First-principles data

Crystal, Symmetry, System, Functional, Remark, Result
hexagonal La2O3, P-3m1, "Sb on La's site, net spin 1 μB at charge -1 and 0 μB at charge -2, in a metastable form at charge -1", DFT-r2SCAN, one charge is never the lowest (negative U); this method missed its lab check, (-/2-) double acceptor level above the valence band 2.71 eV; (-/2-) double acceptor level below the conduction band 1.52 eV
ferroelectric orthorhombic HfO2, -, "Si–vacancy complex (SiHf–VO), charge -3, spin 1/2, on the O site with 3 Hf at a mean 2.10 Å, about C1 symmetry, nucleus: Hf with 6 O at 2.08 to 2.76 Å and 1 Si at 2.59 Å, 2.59 Å from the atom with the most spin", r2SCAN on HSE06 geometries, "hardly checked against measurements for such a metal; the electron may be partly the host's own; the orbital term is left out, and may be large; the isotropic part lacks core polarization", isotropic hyperfine coupling constant of ¹⁷⁷Hf -41.8 MHz; dipolar ¹⁷⁷Hf hyperfine coupling constant T (A∥ = a_iso + 2T) -4.39 MHz